Calculations on Zr2Te5S (Pm) with PBE with spin-orbit coupling yield a mean spin splitting at the Fermi level in PBE of 70 meV.